TiSi4C5 [Cm]
functional: r²SCAN
unit cell dimension a: 10.40 Å
lattice parameter b: 3.117 Å
c: 7.706 Å

Al$_2$GaInS$_6$ [R3, No. 146]
functional: r²SCAN
average volume per atom: 19 Å³/atom

Cu$_2$NiBa(11$\bar{2}$0) [R$\bar{3}$m, No. 166], 6.2 Å film
functional: r²SCAN+rVV10
E$_{vac}$ − E$_F$: 3.1 eV

Na$_4$K$_2$Cs$_2$TeSe$_3$ [Pm, No. 6]
functional: B1WC
theoretical E$_g$: 2.7 eV

V$_4$C$_2$Si [Cmcm, No. 63], v$_\text{C}^{0}$ center, 42-atom cell
functional: r²SCAN
average outward relaxation of the first-neighbor shell around the defect: -0.008 Å
largest host-atom relaxation distance: 0.332 Å

Fe2Pd6Cu [Fmmm], (100) surface, 7.8 Å film
functional: HSE06
remark: doubtful: it includes the strain energy of another functional's geometry
E$_{surf}$: 1.5 J/m2

MnP-type PtGe [Pnma], (110) surface, 6.2 Å film
functional: MACE-MPA-0 (machine-learned potential)
E$_{surf}$: 1.1 J/m2

BiIn$_6$Ni$_4$Sb [Amm2, No. 38]
functional: SevenNet-0 (machine-learned potential)
E$_{form}$: -0.1 eV/atom

Ba2SrS3 [P-3m1]
functional: PBEsol
minimum optical phonon frequency ω$_{min}$ at the Γ point (imaginary modes negative): 67.13 cm^-1

Ga$_7$InTe$_3$Se$_5$ [P3m1, No. 156], S$_\text{Se}$ center (site 3 of 5), 1 in 15
functional: mBEEF
remark: doubtful: it includes the strain energy of another functional's geometry
energy of substitution: 0.1 eV

WZr$_3$N$_6$ [Cmc2$_1$, No. 36]
functional: r²SCAN
average volume per atom: 13 Å³/atom

Ru$_3$TiSc$_2$Si$_3$(010) [Amm2, No. 38], 17.4 Å film
functional: HSE06
near-Fermi-level density of states (DOS, window half-width ≈ 0.2 eV): 0.334 states/eV per atom